Computed values

Within r²SCAN+rVV10, NaSi3As3 (space group Pbam) is found to have a magnetization M of 0.00 μB per atom.